Calculated properties

With DFT-PBEsol, we obtain for GeSi3 [P3m1] an a-axis lattice constant of 3.863 Å, a c-axis length of 12.77 Å, a mass density of 3.159 g/cm3 and an avg. NN distance r<sub>NN</sub> of 2.369 Å.
With DFT-PBEsol, we obtain for WMoGe<sub>2</sub>Si<sub>2</sub> [P4mm] an a-axis lattice constant of 3.249 Å, a c-axis length of 8.002 Å, a mass density of 9.460 g/cm3 and an avg. NN distance r<sub>NN</sub> of 2.620 Å.